First-principles data

formula & case & theory & remark & isotropic Hf-177 hyperfine coupling constant of the atom with the largest spin density, charge state +1 [MHz] \\
\hline
O vacancy near the amorphous HfO$_2$/amorphous Al$_2$O$_3$ interface & d = 3.0 Å from interface 2 into a-HfO$_2$, local coordination 2 × Hf & HSE & one site in one model; this method missed its lab check & 455.8 \\
an O vacancy near the interface of amorphous HfO2 on amorphous InGa3Zn2O8 & 4.4 Å into the amorphous HfO2 from interface 1, at a site bonded to 3 Hf & HSE & one site in one model; this method missed its lab check & 146.8 \\